Simulation summary

hexagonal Nb4InSnC2 (space group P-6m2) / PET-OMAD-S (machine-learned potential) / elastic constant C44 95.62 GPa / Poisson's ratio (Hill average) 0.277 / longitudinal speed of sound in a polycrystal 5.551 km/s / transverse speed of sound in a polycrystal 3.083 km/s / elastic Debye temperature 409.8 K
Hf2ZrGeO8 (space group Cmmm) / SevenNet-l3i5 (machine-learned potential) / formation energy -2.95 eV per atom